Calculated properties

At the transition-state theory on r2SCAN+rVV10 level, the reaction Ta-O + H2O → Ta-OH + H-O of one molecule with one Ta-O bond in amorphous Ta2O5 (at one 2.05 Å bond picked as typical, with the attacked Ta bonded to 6 O, and the leaving O to 3 Ta at angles of 108° and 124° to the bond) (remark: not checked against measurements; a learned potential made the glass; other bonds change too; may be several orders of magnitude too high; the search is unsure in glasses with a metal; rough, as the saddle's unstable mode wasn't resolved; the attacked bond doesn't fully break; a higher saddle may lie on the way; no tunnelling or back reaction) shows a log10 of the rate constant in s⁻¹ from the pre-reaction complex at 25 °C of -1.2 and a log10 of the reaction rate per bond in s⁻¹ at 25 °C, in equilibrium with the gas at 1 bar of -13.7.
According to RPBE, F at the Mo(110)/β-Si<sub>3</sub>N<sub>4</sub>(0001) coincidence interface (one solute per 1.05 nm² of interface, lattice-matched at 15:2 surface cells with a 19.5° twist, mismatch strain of 3.6% and 1.5% taken up by Si<sub>3</sub>N<sub>4</sub>) (remark: the same calculation in r2SCAN missed its lab check; an idealized interface, with no sites tried inside the Si3N4; a lower, rearranged form isn't counted; the fracture surfaces are metastable; includes a transfer of charge that parted faces wouldn't have) has a Δ(2γ_int) per solute atom in the Rice-Wang model, solute on the Si<sub>3</sub>N<sub>4</sub> fracture surface (negative = embrittling) of -2.23 eV.
At the harmonic transition-state theory on r2SCAN+rVV10//rev-vdW-DF2 level, SiH<sub>2</sub>SiH<sub>2</sub>* dissociation to 2 SiH<sub>2</sub>* on CsCl-type RuSi(110) with Ru/Si termination (remark: the same calculation in rev-vdW-DF2 missed its lab check on barriers) shows a log10(k<sub>rev</sub>/s⁻¹) at 300 °C, per site at unit coverages of 10.3.
According to r2SCAN ΔSCF on r2SCAN+rVV10 geometries, a surface O atom (bonded to H and Hf, and to Si of the adsorbate; donating an H bond to Cl; 0.1 Å above the adsorbate-free surface's top heavy atom) beside reacted SiH3Cl (split into SiH3 (on Hf and O) and Cl (on Hf)) on hydroxyl-covered monoclinic HfO<sub>2</sub>(-111) with OH densities of 2.3 nm⁻² (terminal) and 2.3 nm⁻² (bridging) (surface concentration Γ = 0.76 nm⁻²) (remark: its lab check passed, but had no case like this; other products may be lower) has an O 1s core-level binding energy (CLBE, from the surface's pre-adsorption vacuum level, aligned to one measured peak) of 537.73 eV, an O 1s core-level shift with respect to the substrate line of 2.53 eV, a ΔBE_initial(O 1s) vs. substrate peak of 1.41 eV and a final-state (screening) contribution to the O 1s binding energy shift from the substrate line of 1.12 eV.
According to ωB97X-D3(BJ), the gas-phase ligand-exchange reaction CuCl + AlH(CH<sub>3</sub>)<sub>2</sub> → CuH + Al(CH<sub>3</sub>)<sub>2</sub>Cl has an entropy of the singlet transition state for step 1 of 2 relative to the separated reactants at 298 K and 1 bar of -168.0 J/(mol K) and a zero-point energy contribution to the transition-state enthalpy relative to the separated reactants (singlet pathway, step 1 of 2) of 4.3 kJ mol⁻¹.
According to r2SCAN + T-matrix and Boltzmann transport, a scandium atom occupying an indium lattice site (Sc<sub>In</sub>) in bixbyite In<sub>2</sub>O<sub>3</sub> (indium site of C2 point symmetry, uncharged, [defect] = 1 × 10²⁶ m⁻³) (remark: this method missed its lab check) has a phonon thermal conductivity degradation (T = 300 K) of 3.2 % and an added lattice thermal resistivity Δ(1/κ<sub>L</sub>) at 300 K of 2.5 m K/kW.
According to r2SCAN+rVV10, non-polar orthorhombic (Pbcn) HfO2 with V on 3.12% of the cation sites and N on 1.56% of the anion sites (stress-free, one quasi-random Hf31VO63N cell) (remark: not checked against measurements) has a shortest pseudocubic lattice parameter of 4.890 Å, an intermediate pseudo-cubic cell parameter of 5.188 Å and a longest pseudocubic axis of 5.708 Å.
At the G₀W₀@r2SCAN + r2SCAN relaxation energies level, zinc at an interstitial site (Zn<sub>i</sub>) in α-quartz SiO<sub>2</sub> (remark: a lower state may be missing; the host's gap may be too narrow; the carriers probably lie mostly on the host's atoms; not converged with the cell's size; not checked against measurements) shows a (2-/0) level relative to the valence band maximum of 8.25 eV.
According to HSE06, a palladium atom occupying a zirconium lattice site (Pd<sub>Zr</sub>) in monoclinic ZrO<sub>2</sub> (lowest-energy structure taken separately for each charge) (remark: not checked against measurements) has a (-/0) level relative to the valence band maximum of 2.31 eV, a d(E<sub>T</sub> − E<sub>V</sub>)/dp, 0/-1 level of 27 meV/GPa and a pressure coefficient of E<sub>C</sub> − ε(0/-1) of -31 meV/GPa.
According to r²SCAN, an O atom (bonded to 4 In; 3.71 Å from the defect) at interstitial H (charge +1; as a hydroxyl; nearest metals In at 2.4 Å, In at 2.7 Å, In at 2.8 Å, In at 2.9 Å and In at 3.3 Å) in amorphous In-Zn oxide (In:Zn = 2:1) (remark: such values missed their lab check; a learned potential made the glass) has a C_Q(¹⁷O) of -2.87 MHz and a quadrupolar asymmetry of 0.27.
According to HSE06, Er-doped tetragonal (P42/nmc) ZrO<sub>2</sub> with Er on 18.8% of cation sites and compensating vacancies on 4.69% of O sites (zero stress, one Zr<sub>26</sub>Er<sub>6</sub>O<sub>61</sub> special quasirandom structure (SQS)) (remark: not checked against measurements; the tetragonal cell is distorted, and is tetragonal only on average; nearer to cubic than to tetragonal; 4f levels left out) has a theoretical VBM–CBM gap (counting any defect levels) of 5.43 eV.
At the LAK on r2SCAN geometries level, an O atom (neighbours Zn at 1.99 Å (which has 4 O), In at 2.12 Å (6 O), In at 2.16 Å (5 O), In at 2.34 Å (5 O); 2.47 Å from the defect) at interstitial H (charge -1; as H on metal; nearest metals In at 1.9 Å, In at 2.1 Å, In at 2.9 Å, In at 3.2 Å and In at 3.7 Å) in amorphous multicomponent oxide with In, Ga and Zn cations in a mole ratio of 3:1:1 (remark: such values missed their lab check; a learned potential made the glass; usually not the lowest form at this charge; includes a lasting rearrangement of the glass) shows a C_Q(¹⁷O) of 4.24 MHz and a quadrupolar asymmetry of 0.10.